| Crystal | Symmetry | Case | Functional | Cell volume per atom [Å³/atom] |
|---|---|---|---|---|
| Ca2Au2PSb | P3m1 | at 4 GPa | HSEsol+SOC | 21 |
| BaCuAuF6 | C2 | - | PBEsol | 16 |
| CoRu3 | P4/mmm | - | r²SCAN | 13 |
| MgSeO4 | I-4 | +0.75% biaxial strain in the (001) plane | MS0 | 19 |
| ScHfZn4 | P4/mmm | - | SOGGA | 16 |
| TiPd2 | I4/mmm | -3% uniaxial strain along [001] | HSE06 | 15 |
| ordered Ga0.5Al0.5P | R3m | -0.75% biaxial strain in the (0001) plane | r2SCAN+D3(BJ) | 20 |
| In2B5N6P | R3m | - | r²SCAN | 9 |